At the r2SCAN meta-GGA level, ordered In0.6Al0.4P0.4As0.6 in Imm2, no. 44 shows a mean electron mass of 0.09 electron masses.
According to PBEsol+D3, HgGeF6 in R-3, no. 148 has an energy of formation of -2.17 eV per atom.
According to HSE06 hybrid DFT, potassium hexafluorophosphate in R-3, no. 148 has a calculated band gap of 10.06 eV.
At the rVV10 level, Li2ReBr2Cl4 in P-1, no. 2 (remark: not the ground state; doubtful) shows a mean electron mass of 1.94 electron masses.
According to MS0, Hf2Ir in P4/mmm, no. 123 has a density of states within about 0.2 eV of the Fermi level of 0.821 states/eV per atom.
According to HSE06 hybrid DFT, Ti2GaN in R3m, no. 160 (at the lattice parameters of Ti2AlN) has a calculated band gap of 0.00 eV.
According to DFT (PBEsol), Sc3N2 in P-3m1, no. 164 (+1.5% isotropic strain within the (0001) plane) has a density of states within about 0.2 eV of the Fermi level of 0.312 states/eV per atom, an energy relative to the unstrained cell of 6.837 meV/atom and a mean in-plane stress, positive in tension of 5.144 GPa.
According to PBEsol+SOC, Pb2GeTe2F2 in P-4m2 has a volume of 25.0 Å³ per atom.
At the DFT-LDA level, ordered Mg0.5Zn0.5PbBr4 in C2/m, no. 12 (uniaxial [010] strain of -1.5%) shows a calculated band gap of 2.40 eV.
According to r2SCAN+rVV10, Rh2Ni3 in Immm, no. 71 (-0.5% isotropic strain within the (100) plane) has a density of states within about 0.2 eV of the Fermi level of 0.967 states/eV per atom, a spin polarisation near the Fermi level of -62.54 % and a largest spin moment on one atom of 0.951 μB.
According to DFT (PBEsol), ScAgAu in I4mm, no. 107 has a volume of 17.9 Å³ per atom.
According to r2SCAN meta-GGA, copper zinc silicon sulfide in Pc, no. 7 (-1.2% isotropic strain within the (100) plane) (remark: without LO-TO splitting) has a top optical phonon of 520 cm⁻¹.
At the DFT-LDA level, lithium tetrafluoroaurate in I4/mcm, no. 140 shows a lowest optical phonon at the zone centre (negative if imaginary) of 52.47 cm⁻¹.
At the EAM (force field) level, Au4Al3 in I4/mmm, no. 139 (remark: doubtful: it relaxed to a cell whose proportions differ from the given one's by over 8%; without LO-TO splitting) shows a top optical phonon of 217 cm⁻¹.
According to DFT (PBEsol), RuAsTe in P2_1/c, no. 14 has a calculated band gap of 0.87 eV.
According to DFT-LDA, TiRuAl2 in F-43m, no. 216 (external pressure of 8 GPa) has a calculated smallest direct gap of 0.510 eV.